Calculated properties

Compound; Space group; Case; Functional; Remark; Result
indium gallium oxide (amorphous, 1 In per 1 Ga); -; "O atom (bonded to 1 In and 1 Ga; to 2 In and 1 Ga without the defect; 3.52 Å from the defect) at an O vacancy (charge 0; the missing O was bonded to 4 In; nearest metals In at 1.7 Å, In at 2.1 Å, In at 2.5 Å, In at 2.6 Å and Ga at 3.8 Å)"; HSE06 on r2SCAN geometries; "such values missed their lab check; a learned potential made the glass; includes a lasting rearrangement of the glass"; oxygen-17 quadrupolar coupling C_Q -5.19 MHz
gaseous TeO2(OH)2⁻; -; doublet, anion of: dihydroxodioxotellurium; ωB97X-D3(BJ); -; "Hirshfeld atomic charge of Te 0.58 e; stockholder (Hirshfeld) charge on each O atom attached solely to the central Te -0.52 e; min. Hirshfeld charge, single OH ligand -0.30 e; highest net Hirshfeld charge of any hydroxido ligand -0.24 e; Hirshfeld spin population ρ_spin(Te) 0.29; lowest Hirshfeld spin population among terminal O ligands on the Te center 0.17"
tetragonal P42/nmc phase of ZrO₂ with Nb substituting on 12.5% of the cation sublattice, charge-balanced by vacancies on 3.12% of the cation sites; -; stress-free, one quasi-random Zr27Nb4O64 cell; HSE06 on r2SCAN+rVV10 geometries; not checked against measurements; "energy of the highest filled state with respect to the polar Pca2_1 phase's, with the anions as the alignment reference -0.08 eV; E_CBM − E_CBM(polar Pca21 phase), aligned at the anions 0.14 eV"
bare Ru(0001) slab; -; "reaction Hf(NMe2)4 → Hf(NMe2)3* + NMe2* (Hf(NMe2)4 = tetrakis(dimethylamido)hafnium) at a full inhibitor layer of CF3COOH (bound by CF3COOH → C2O2F3* + ½ H2; 6.3 per nm²), less one molecule per cell,, 1.57 nm² cell, gas at 10 Pa"; transition-state theory on rev-vdW-DF2//r2SCAN+rVV10; "not checked against measurements; the adsorbed precursor is ionized, so this holds only at about one per cell; the inhibitors move aside, over an unknown barrier; with estimated vibrations"; "log10 of the net rate per site in s⁻¹ at 150 °C, ignoring competing reactions -23.8; log10 of the net rate per site in s⁻¹ at 250 °C, ignoring competing reactions -20.6; log10 of the net rate per site in s⁻¹ at 350 °C, ignoring competing reactions -18.3"
vapor-phase conversion of TiBr₄ and BH₃ into TiHBr₃ and BH₂Br by exchange of ligands; -; -; collision-limit rate theory on ωB97M-V//ωB97X-D3(BJ); "not checked against measurements; no saddle was found, and the real rate may be far lower"; "log10 of an upper limit on the rate constant (cm³ molecule⁻¹ s⁻¹) at 100 °C in the high-pressure limit -17.9; log10 of an upper limit on the rate constant (cm³ molecule⁻¹ s⁻¹) at 200 °C in the high-pressure limit -15.7; log10 of an upper limit on the rate constant (cm³ molecule⁻¹ s⁻¹) at 300 °C in the high-pressure limit -14.2; log10 of an upper limit on the rate constant (cm³ molecule⁻¹ s⁻¹) at 400 °C in the high-pressure limit -13.1"
interstitial O in amorphous InGaZnO4; -; at a site where it rests at charge 0 as a peroxide ion, with O bonded to In at 2.15 Å, Ga at 2.20 Å, In at 2.30 Å, and O bonded to Ga at 1.95 Å, Zn at 2.13 Å, Fermi level at the conduction band minimum, against ½O2; DD-PBE0; "a learned potential made the glass; not checked against measurements, and a related check on crystals missed; one site in one model"; energy of formation for charge state 0 0.88 eV
CF₄ adsorbed on freestanding monolayer h-BN; -; coverage 0.74 per nm², intact; r2SCAN+rVV10; -; "Bader charge on the adsorbate (net, positive for electron loss) -0.02 e; vacuum-level change caused by the adsorbate -0.02 eV"
the gas-phase reaction AsH2(NCO) → AsH + HNCO; -; -; PBE0-D3(BJ); not checked against measurements; "298 K reaction enthalpy 137.6 kJ/mol; molar reaction entropy Δ_rS_m at 298 K and 1 bar 137 J/(mol K)"
CO⁺ formation by elimination of neutral W(CO)₄(OH₂) from gas-phase W(CO)₅(OH₂)⁺; -; -; ωB97M-V//ωB97X-D3(BJ); "not checked against measurements; far from the other functionals"; dissociation energy (T = 0 K) 8.60 eV
SrPdGa3; Cmcm; r2SCAN structure, axes c < a < b; r2SCAN + SOC; -; "a-axis ρ₀λ figure of merit in the constant-mean-free-path approximation 20.3 ×10⁻¹⁶ Ω m²; product of bulk resistivity and electron mean free path for current along b, with constant mean free path 27.0 ×10⁻¹⁶ Ω m²; ρλ along the c axis at constant λ 19.2 ×10⁻¹⁶ Ω m²; resistivity scaling figure of merit ρλ (constant-λ approximation, from orientation-averaged σ) 21.7 ×10⁻¹⁶ Ω m²"
*CH₂CCHCH → *CH₂CCHC + *H over Rh(111); -; -; harmonic transition-state theory on RPBE//rev-vdW-DF2; -; "base-10 logarithm of the forward reaction rate constant in s⁻¹ at 200 °C 8.1; base-10 logarithm of the forward reaction rate constant in s⁻¹ at 300 °C 8.9; base-10 logarithm of the forward reaction rate constant in s⁻¹ at 400 °C 9.5; log10 of the site-normalized backward rate constant in s⁻¹ at unit coverages, 300 °C 8.4"
single copper adatom on copper (100) with silicon on a quarter of the top-layer lattice sites; -; -; transition-state theory on PBEsol with r2SCAN+rVV10's prefactor; "not checked against measurements; the added element's arrangement is assumed; the prefactor is assumed, and may be tenfold off"; "rate constant k_ex(25 °C) per path for exchange with a surface atom 2.2e+07 s⁻¹; rate constant k_ex(100 °C) per path for exchange with a surface atom 2.5e+08 s⁻¹; rate constant k_ex(250 °C) per path for exchange with a surface atom 4.2e+09 s⁻¹; rate constant k_ex(400 °C) per path for exchange with a surface atom 2e+10 s⁻¹"
the third transition state in the aqueous cleavage of the In-O bond of [In(OH)3-OSi(OH)3]⁻ (a cluster model of a silicate of In) by HF; -; "3 further explicit waters, etchant at 1 mol/L, a path on which the metal first binds the new group; at this point: In-O breaks"; B3LYP-D4/C-PCM; -; "d(In–O) for the bond to the leaving group 3.312 angstrom; magnitude of the unstable-mode frequency 54 cm⁻¹"
free-standing (101) slab of polar orthorhombic (Pca21) Hf₀.₅Zr₀.₅O₂ with 8 cation layers; -; polar axis c, Hf and Zr in alternate planes, with 2 × (O replaced by 2 F) on each face per 37 Å² cell; r2SCAN+rVV10; not checked against measurements; ΔE_bulk of the parent phase relative to the m-phase (P21/c) 38.7 meV per cation
adsorption system BHOC(CH₃)(CHC(CH₃)(O)) on cobalt (0001); -; -; r2SCAN+rVV10//rev-vdW-DF2; the same calculation in rev-vdW-DF2 missed its lab check; formation energy ΔE_f with respect to gaseous BH₃, H₂O, CH₄ and H₂ 2.84 eV
gas-phase reaction Sn(tBu)(NMe2)3 + H2O → Sn(NMe2)3(OH) + isobutane; -; -; transition-state theory on CCSD(T)//PBE0-D3(BJ); "not checked against measurements; the barrier from the reactants' complex may be much higher"; "log10(k′/s⁻¹), with k′ the pseudo-first-order rate constant at 100 Pa co-reactant and 200 °C -15.8; log10(k′/s⁻¹), with k′ the pseudo-first-order rate constant at 100 Pa co-reactant and 300 °C -12.7; log10(k′/s⁻¹), with k′ the pseudo-first-order rate constant at 100 Pa co-reactant and 400 °C -10.4"
an isolated pair of neutral Y and Ru atoms; -; lowest electronic state found, relative to the separate atoms; scalar-relativistic CCSD(T); "not checked against measurements; less sure, as one determinant describes the pair poorly"; "pair potential V(r) at r = 1.6 Å 3.438 eV; pair potential V(r) at r = 1.8 Å -2.304 eV; pair potential V(r) at r = 2 Å -3.583 eV"
an isolated pair of neutral Cu and Ir atoms; -; lowest electronic state found, head-on collision, by centre-of-mass energy; scalar-relativistic ωB97M-V; "not checked against measurements; lacks spin-orbit coupling, which matters here"; "distance of closest approach r_0 at E = 1 eV 1.827 angstrom; distance of closest approach r_0 at E = 3 eV 1.734 angstrom; distance of closest approach r_0 at E = 10 eV 1.557 angstrom; distance of closest approach r_0 at E = 30 eV 1.340 angstrom; distance of closest approach r_0 at E = 100 eV 1.091 angstrom"
(Sr, Sn)-codoped w-GaN with Sr on 12.5% and Sn on 12.5% of cation sites; -; stress-free, one quasi-random Ga36Sr6Sn6N48 cell; r2SCAN+rVV10; -; "crystal volume per cation-sublattice site 25.50 Å³; c/a ratio 1.611; u_avg (wurtzite internal parameter) 0.3800"
HF-assisted hydrolysis of the Si-F bond of SiH₂(SiH₃)-F (cluster model of halogen-etched Si) in water; -; 3 further explicit waters, etchant at 1 mol/L, associative path; ωB97M-V/C-PCM//B3LYP-D4; "this method missed its lab check; no saddle was found, so a constrained structure stands in for it"; first transition-state free energy referenced to the reactants at infinite separation (silicon–oxygen bond formation, 25 °C) 44.5 kJ/mol
monoclinic hafnia; -; Mg_Hf, charge -2; hybrid DFT (HSE06); -; "4th shortest Mg–O interatomic distance 2.18 angstrom; k_stretch(Mg–O) for the 4th nearest O -0.2 eV/Å²; 5th shortest Mg–O interatomic distance 2.25 angstrom; k_stretch(Mg–O) for the 5th nearest O -1.2 eV/Å²; 6th shortest Mg–O interatomic distance 2.26 angstrom; k_stretch(Mg–O) for the 6th nearest O -0.9 eV/Å²"
the aqueous cleavage of the Si-O bond of Si(OH)3-OH by NH2O⁻; -; 3 further explicit waters, etchant at 1 mol/L, associative path; ωB97M-V/C-PCM//B3LYP-D4; this method missed its lab check; "ΔG(separated reactants → reactant complex) at 25 °C -39.2 kJ/mol; first transition-state free energy referenced to the reactants at infinite separation (silicon–oxygen bond formation, 25 °C) 9.6 kJ/mol; ΔG_IM relative to the sum of the isolated reactants (adduct intermediate, T = 25 °C) 1.1 kJ/mol; Gibbs energy at 25 °C of the second transition state, where the silicon–oxygen bond breaks, referenced to infinitely separated reactants 30.9 kJ/mol; Gibbs free energy of the product complex relative to the separated reactants at 25 °C -17.7 kJ/mol"
cubic aluminum arsenide; -; Cu_Al; r2SCAN with HSE06 band edges + a polaron self-interaction correction; "such peaks were too low in GaN; this method missed its lab check on levels"; peak photon energy emitted if electron capture by the -1 charge state is radiative 0.49 eV
SiH3(NMe2) adsorbed on bare Si0.5Ge0.5(100), with buckled dimers (p(2×2)); -; coverage 0.82 per nm², intact; r2SCAN+rVV10; "one random arrangement of the alloy; at best metastable, as a reacted form is lower in r2SCAN+rVV10"; "E_def(surface) 0.38 eV; deformation energy of the adsorbate 0.42 eV; adsorbate-surface interaction energy E_int at the adsorbed geometry -2.51 eV; nonlocal vdW term of the adsorption energy -0.40 eV"
wurtzite GaN(0001) film sandwiched between Si-terminated NiSi₂(111) electrodes under short-circuit conditions; -; 8 cation planes thick, fluorite-type NiSi2 strained to fit the film, abrupt single-domain model; r2SCAN+rVV10; "not checked against measurements; carriers spilled into the film in r2SCAN+rVV10, so barriers and fields reflect a pinned band edge, not the interface"; mid-film out-of-plane polarization as a fraction of the bulk value 102 %
isolated system of one neutral oxygen atom and one neutral manganese atom; -; lowest electronic state found, spin-unrestricted; scalar-relativistic PBE0; unlike r2SCAN's; number of spin-up minus spin-down electrons with the atoms 0.4 Å apart 1
Hf₂Al; I4/mcm; -; RPBE//rev-vdW-DF2; -; enthalpy of formation -0.3 eV atom⁻¹
rearranged form of amorphous Si3N4 with NH2 and NH, then modified (added HCl: 5.2 per nm²); -; recoil ejection of NH4 from the surface, kick along the outward normal to the group NH4 as a whole, which has no covalent bonds to the surface and whose N lies 1.01 Å below the highest atom, 1.16 nm² cell at 0 K, one trajectory after a recoil of 5.975 eV; r2SCAN molecular dynamics; a learned potential made the glass; largest displacement of any substrate atom when the NH₄ fragment breaks free of the surface 0.14 angstrom
Σ59 (553)[1-10] symmetric tilt grain boundary in CsCl-type NiAl; -; -; DFT (r2SCAN); -; maximum interstitial hole radius (hole center to nearest nucleus) 2.04 angstrom
gaseous SeO2Cl2⁺; -; doublet, cation of: dichlorodioxoselenium; ωB97X-D3(BJ); -; "highest Hirshfeld spin population among the oxygen atoms 0.88; Hirshfeld spin population on each Cl atom 0.00"
Si2CN4; Aea2; interstitial Mg; G0W0@r2SCAN + r2SCAN relaxation energies; "a lower state may be missing; the carriers may be the host's own; the host's gap may be too narrow; not converged with the cell's size; not checked against measurements"; ε(2+/+) − E_v 4.00 eV
the reaction CH3N(CH3)CH2C(CH2)O* → CH3N(CH3)CHC(CH2)O* + H* on Ni-terminated δ-Ni2Si(100) (axes b < a < c); -; -; harmonic transition-state theory on optB88-vdW//rev-vdW-DF2; the same calculation in rev-vdW-DF2 missed its lab check on barriers; "base-10 logarithm of the forward reaction rate constant in s⁻¹ at 200 °C 3.7; base-10 logarithm of the forward reaction rate constant in s⁻¹ at 300 °C 5.7; base-10 logarithm of the forward reaction rate constant in s⁻¹ at 400 °C 7.0; log10 of the site-normalized backward rate constant in s⁻¹ at unit coverages, 300 °C 8.1"